HfLa2O7Zr (Imma) was studied in DFT-r2SCAN, where its reciprocal of the direction-averaged inverse hole effective mass equals 0.835 m₀, its arithmetic mean of the Voigt and Reuss shear moduli equals 91.89 GPa, its VRH Young's modulus equals 234.1 GPa, its maximum zone-centre vibrational frequency of the computational cell equals 753.1 cm^-1, its enthalpy of mixing ΔH_mix from the Fd-3m end members La2Zr2O7 and La2Hf2O7 equals 0.142 meV/atom and its Poisson's ratio (Hill) equals 0.274.
magnesium chloride (Pna21) was studied in DFT-r2SCAN (remark: doubtful), where its reciprocal of the direction-averaged inverse hole effective mass equals 4.908 m₀.
Within DFT-r2SCAN, ordered Mg0.75Zn0.125Cd0.125S (P-1) (remark: doubtful) is found to have a reciprocal of the direction-averaged inverse hole effective mass of 0.723 m₀.
Ba2CaZr3O9 (Amm2) was studied in DFT-PBEsol (remark: doubtful), where its reciprocal of the direction-averaged inverse hole effective mass equals 1.293 m₀.
An ultrathin sheet of bismuth telluride (R-3m) (3 layers) was studied in PBE+D3, where its reciprocal of the direction-averaged inverse hole effective mass equals 0.406 m₀.
Within mBJ, ordered Sn0.375Ge0.125Si0.5C (R3m) is found to have a reciprocal of the direction-averaged inverse hole effective mass of 0.469 m₀.
Within DFT-PBE, AlAsINa (Fmmm) is found to have a reciprocal of the direction-averaged inverse hole effective mass of 1.109 m₀.
Within DFT (LDA), an ultrathin sheet of boron nitride (Fmm2) (4 layers) is found to have a reciprocal of the direction-averaged inverse hole effective mass of 0.709 m₀.
Within TPSS, BiGeSbTe4 (R3m) is found to have a reciprocal of the direction-averaged inverse hole effective mass of 0.138 m₀.
An ultrathin sheet of ordered AlTe0.5Se0.5 (R3m) (2 layers) was studied in r2SCAN+rVV10, where its reciprocal of the direction-averaged inverse hole effective mass equals 0.235 m₀.
Ag6KSe4Tl (Cm) was studied in DFT-PBE (remark: doubtful), where its reciprocal of the direction-averaged inverse hole effective mass equals 0.421 m₀.
Within DFT-PBE, Sn2GeSiC2N8 (Pm) (remark: doubtful) is found to have a reciprocal of the direction-averaged inverse hole effective mass of 2.461 m₀.
Within DFT-PBE, Al2InO6Sc (R3) (remark: doubtful) is found to have a reciprocal of the direction-averaged inverse hole effective mass of 4.345 m₀.
Within DFT (LDA), an ultrathin sheet of ordered GeS0.25Se0.25Te0.5 (Pm) (1 layer) (remark: doubtful) is found to have a reciprocal of the direction-averaged inverse hole effective mass of 0.389 m₀.
Within DFT (LDA), an ultrathin sheet of monoclinic indium monoselenide (2 layers) is found to have a reciprocal of the direction-averaged inverse hole effective mass of 3.304 m₀.
Within DFT-r2SCAN, ordered CaMo0.5W0.5O4 (I-4) (remark: doubtful) is found to have a reciprocal of the direction-averaged inverse hole effective mass of 2.041 m₀.
Within DFT-PBE, Cl5Cs2HgIPd (I4mm) is found to have a reciprocal of the direction-averaged inverse hole effective mass of 0.641 m₀ and a maximum zone-centre vibrational frequency of the computational cell of 294.0 cm^-1.
Within DFT-PBE, AgAlSSe (Cc) is found to have a reciprocal of the direction-averaged inverse hole effective mass of 0.496 m₀, an arithmetic mean of the Voigt and Reuss shear moduli of 19.67 GPa, a VRH Young's modulus of 52.94 GPa, a Poisson's ratio (Hill) of 0.346 and a polycrystalline longitudinal elastic wave velocity vl of 4.372 km s⁻¹.
Within DFT-r2SCAN, In2GaAlO6 (Cm) (remark: doubtful) is found to have a reciprocal of the direction-averaged inverse hole effective mass of 0.999 m₀.
F8I3Sb (P-1) was studied in r2SCAN+D3(BJ)-ATM, where its reciprocal of the direction-averaged inverse hole effective mass equals 3.341 m₀.
ordered Na0.75Li0.25S (P-6m2) was studied in DFT-PBEsol, where its reciprocal of the direction-averaged inverse hole effective mass equals 0.791 m₀.
Within PBE+D3(BJ), a sheet of Nb2SeS3Br4 (Cm) (1 layer) (remark: doubtful) is found to have a reciprocal of the direction-averaged inverse hole effective mass of 2.155 m₀.
CaI8Pb3 (P-3m1) was studied in PBEsol+D3(BJ) (remark: doubtful), where its reciprocal of the direction-averaged inverse hole effective mass equals 0.871 m₀.
ordered Ga2Se1.5S1.5 (P1) was studied in GLLB-SC (remark: doubtful), where its reciprocal of the direction-averaged inverse hole effective mass equals 0.519 m₀.
Within r2SCAN+rVV10, an ultrathin sheet of 2H-SSeW (1 layer) is found to have a reciprocal of the direction-averaged inverse hole effective mass of 0.455 m₀.
Ba2O8TeW (I-4) was studied in DFT-PBEsol (remark: doubtful), where its reciprocal of the direction-averaged inverse hole effective mass equals 4.118 m₀.
ordered In0.25Ga0.75Se0.25S0.75 (P3m1) was studied in PBE+D3(BJ), where its reciprocal of the direction-averaged inverse hole effective mass equals 0.355 m₀.
ordered Al0.5In0.5P0.5As0.25Sb0.25 (Pmm2) was studied in DFT-PBEsol, where its reciprocal of the direction-averaged inverse hole effective mass equals 0.152 m₀, its arithmetic mean of the Voigt and Reuss shear moduli equals 32.16 GPa, its VRH Young's modulus equals 82.72 GPa, its maximum zone-centre vibrational frequency of the computational cell equals 383.1 cm^-1, its enthalpy of mixing ΔH_mix from the Pmm2 end members In4P2AsSb and Al4P2AsSb equals 11.51 meV/atom and its Poisson's ratio (Hill) equals 0.286.
Within DFT (LDA), BiGa6O14P (R3m) is found to have a reciprocal of the direction-averaged inverse hole effective mass of 3.909 m₀.
Cl3FRb4 (Pm-3m) was studied in PBE+D3 (remark: doubtful), where its reciprocal of the direction-averaged inverse hole effective mass equals 5.834 m₀.
AuCsLi2S2 (C2/m) was studied in rev-vdW-DF2, where its reciprocal of the direction-averaged inverse hole effective mass equals 1.579 m₀.
ordered Mo0.5W0.5Se0.5Te1.5 (Pmm2) was studied in LDA+SOC, where its reciprocal of the direction-averaged inverse hole effective mass equals 0.661 m₀.